## In$_5$AlAs$_2$P$_2$Sb$_2$ [Pm]
HSE06 results
remark: doubtful: it includes the strain energy of another functional's geometry
energy of mixing from In5AlP4Sb2 and In5AlAs4Sb2 in the Pm structure: 2.184 meV/atom

## In5AlAs3PSb2 [Pm]
HSE06 results
remark: doubtful: it includes the strain energy of another functional's geometry
energy of mixing from In5AlP4Sb2 and In5AlAs4Sb2 in the Pm structure: 1.012 meV/atom